Task: estimate the r2SCAN+rVV10 result for a (100)-oriented surface of Sr5In2P6 in Pbam, No. 55 (P-terminated, with Sr beneath).
Answer: electron work function 3.15 eV

Q: What does r²SCAN give for a (01-12)-oriented surface of Ca3Cu2Al7 in R-3m, No. 166 (terminated by 2 Al, with Cu beneath)?
A: The electron work function is 3.58 eV.

Q: What does r²SCAN give for a (010)-oriented surface of FeNi5 in Cmmm, No. 65 (terminated by 2 Ni, with FeNi beneath)?
A: The electron work function is 4.69 eV.

Task: estimate the r²SCAN result for a (113)-oriented surface of Mo3Cr2MnB4 in Amm2, No. 38 (terminated by half a plane of Cr, with MoB beneath).
Answer: electron work function 4.26 eV